We ran OFR2 on HfTa2Nb2C5 (R-3m) and found that its mean density of states in a window of roughly ±0.4 eV centred on EF is 0.295 states/eV per atom. We ran TASK on Si-site Ga (site 2 of 3) in tetragonal Ge2 Ru7 Si5 (P4/mmm) (20% Ga) and found that its mean density of states in a window of roughly ±0.4 eV centred on EF is 0.167 states/eV per atom. When a neutral Hf vacancy in a sheet of Hf2ZrTiTe8 (36-atom cell) is calculated with r2SCAN+SOC, the mean density of states in a window of roughly ±0.4 eV centred on EF is 0.355 states/eV per atom. We ran HSE06 on a neutral Pt interstitial in Y3PtAl3Ge2 (P-62m) (27-atom cell) and found that its mean density of states in a window of roughly ±0.4 eV centred on EF is 0.307 states/eV per atom. We ran r2SCAN+D3(BJ) on a neutral Ti-on-Zr antisite defect (site 3 of 4) in orthorhombic N4 Ti3 Zr5 (Pmm2) (36-atom cell) and found that its mean density of states in a window of roughly ±0.4 eV centred on EF is 0.498 states/eV per atom. When rhombohedral Ge2 Si13 Yb9 (R3) (far pair) is calculated with r2SCAN+SOC (remark: doubtful), the mean density of states in a window of roughly ±0.4 eV centred on EF is 3.483 states/eV per atom. We ran rMS-RPBEl on cubic Ir1 Rh6 Sc1 (Fm-3m) and found that its mean density of states in a window of roughly ±0.4 eV centred on EF is 0.860 states/eV per atom. When a neutral Si-on-Ge antisite in TaWGeSi3 (P4mm) (24-atom cell) is calculated with TM, the mean density of states in a window of roughly ±0.4 eV centred on EF is 0.233 states/eV per atom. We ran HSE06 on Cd substituting for In (site 2 of 3) in Hf6In5Sb (Cmmm) (1 in 15) and found that its mean density of states in a window of roughly ±0.4 eV centred on EF is 0.480 states/eV per atom. We ran r2SCAN on a neutral Cu-site vacancy (next to 8 Cu and 4 Ni) in tetragonal Cu3 Ni4 (I4/mmm) (35-atom cell) and found that its mean density of states in a window of roughly ±0.4 eV centred on EF is 0.887 states/eV per atom, its spin polarisation of the electronic states near the Fermi level is -63.24 %, its total spin moment per cell is 12.62 μB and its largest atomic spin magnetic moment is 0.706 μB. We ran r2SCAN on Hf-site Bi in tetragonal Hf1 N5 Ti4 (I4/mmm) (1 in 5) and found that its mean density of states in a window of roughly ±0.4 eV centred on EF is 0.419 states/eV per atom. We ran HSE06 on a neutral Cu-on-S antisite in CuS2 (R-3m) (24-atom cell) and found that its mean density of states in a window of roughly ±0.4 eV centred on EF is 0.326 states/eV per atom. When N substituting for O (site 1 of 3) in Yb2Si2O7 (C2/m) (4.76% N) is calculated with r2SCAN (remark: doubtful), the mean density of states in a window of roughly ±0.4 eV centred on EF is 2.282 states/eV per atom. We ran r2SCAN+SOC on Al-site Zn in rhombohedral Al1 Cr3 Hf2 (R-3m) (1 in 4) and found that its mean density of states in a window of roughly ±0.4 eV centred on EF is 1.043 states/eV per atom. We ran HSE06 on a neutral Ga-site vacancy in cubic Co1 Ga1 Ru1 Zr1 (F-43m) (32-atom cell) and found that its mean density of states in a window of roughly ±0.4 eV centred on EF is 0.308 states/eV per atom. We ran HISS on a neutral vanadium-site vacancy in trigonal C3 Ta5 V1 (P3m1) (36-atom cell) and found that its mean density of states in a window of roughly ±0.4 eV centred on EF is 0.209 states/eV per atom. We ran r2SCAN on a neutral Zr-site vacancy (12-fold site) in orthorhombic Co4 Ge2 Si2 Zr3 (Immm) (33-atom cell) and found that its mean density of states in a window of roughly ±0.4 eV centred on EF is 0.728 states/eV per atom. When tetragonal In2 N1 Zr4 (I41/amd) is calculated with OFR2, the mean density of states in a window of roughly ±0.4 eV centred on EF is 0.609 states/eV per atom. When Ti-site Sb in tetragonal O5 Ti4 (I4/m) (1 in 16) is calculated with HISS (remark: doubtful: the cell isn't fully relaxed), the mean density of states in a window of roughly ±0.4 eV centred on EF is 0.090 states/eV per atom. When a neutral H interstitial defect in rhombohedral ruthenium (R-3m) (36-atom cell) is calculated with r2SCAN, the mean density of states in a window of roughly ±0.4 eV centred on EF is 0.840 states/eV per atom. When a neutral F interstitial in cubic Cd1 F6 Li1 Rb2 (Fm-3m) (40-atom cell) is calculated with PBEsol (remark: doubtful: the average over energy may be far from the value at the Fermi level itself, and can even change the other way), the mean density of states in a window of roughly ±0.4 eV centred on EF is 0.476 states/eV per atom. We ran r2SCAN on Sr-site La in rhombohedral Ag1 Au1 Mg1 Sr1 (R3m) (1 in 13) and found that its mean density of states in a window of roughly ±0.4 eV centred on EF is 0.439 states/eV per atom. We ran mBEEF on a neutral Al-on-Ga antisite defect (site 3 of 4) in monoclinic Al1 As1 Ga2 N2 (Pm) (24-atom cell) and found that its mean density of states in a window of roughly ±0.4 eV centred on EF is 0.065 states/eV per atom. We ran HSE06 on C-site Ge in trigonal C1 Si5 (P-3m1) (1 in 6) and found that its mean density of states in a window of roughly ±0.4 eV centred on EF is 0.020 states/eV per atom.